| formula | space group | theory | r2SCAN gap without SOC [eV] |
|---|---|---|---|
| BaAg2SiSe3S | P1 | r2SCAN meta-GGA | 0.91 |
| BaHfWN4 | P2_1/m | r2SCAN meta-GGA | 2.39 |
| LiTl2PS4 | Fddd | r2SCAN meta-GGA | 2.19 |
| MgH4C4O6 | C2/c | r2SCAN meta-GGA | 4.73 |
| Na8Bi2Te | Immm | r2SCAN meta-GGA | 0.46 |
| IrS2Br | R-3m | r2SCAN meta-GGA | 0.86 |
| NH4PO2N2H4 | P2_1/c | r2SCAN meta-GGA | 5.22 |
| FrLaS2 | P6_3/mmc | r2SCAN meta-GGA | 2.85 |
| Na2Mg2WO6 | C2/m | r2SCAN meta-GGA | 3.71 |
| Li6Sr3Nb2O11 | Pmma | r2SCAN meta-GGA | 4.11 |
| RaBiO2Br | Cmcm | r2SCAN meta-GGA | 3.46 |
| SrBi(BF4)F6 | P21/c | r2SCAN meta-GGA | 3.48 |